r²SCAN predicts that orthorhombic RhNiCoTi (Pmmm) has a relative change in magnetic moment per unit volumetric strain, (dM/M)/(dV/V) of 1.40 and a K of 203 GPa.